Within r2SCAN0, a neutral vacant B site (Va_B) in AlBN₂ (P4̄m2) (32-site supercell) (remark: doubtful: a hybrid seldom loses a moment, so this one has probably kept a false state from its start) is found to have a theoretical largest gap near EF of 2.235 eV, a theoretical HOMO-LUMO energy gap ΔEHL of 0.000 eV, a net magnetic moment of the simulation cell (spin only) of 0.000 Bohr magnetons and a largest on-site spin moment of 0.000 Bohr magnetons. Within r2SCAN+rVV10, Pt incorporated on the Li sublattice (Pt_Li) (next to 1 As, 3 Li and 2 Sb) in Cs₂Li₄AsSb (Pmm2) (1 in every 16 substituted) (remark: doubtful) is found to have a net magnetic moment of the simulation cell (spin only) of 0.500 Bohr magnetons and a largest on-site spin moment of 0.147 Bohr magnetons.